Formula; Space group; Case; Method; Result
Al6Cu(100) surface; C2/m; t_film = 11.2 Å; EAM (force field); surface formation energy 0.94 J/m²
PtSiV; F-43m; -; GGA-PBEsol; "DOS near EF (about ±0.2 eV) 0.789 states/eV per atom; spin polarization near the Fermi level 94.42 %; maximum local spin moment 1.003 Bohr magnetons"
ordered Sn0.5Ge0.5O2(110) surface; I41md; t_film = 9.2 Å; GGA-PBEsol; surface formation energy 1.08 J/m²
Ge3NiPt5Si; Amm2; -; r²SCAN; DOS near EF (about ±0.4 eV) 0.389 states/eV per atom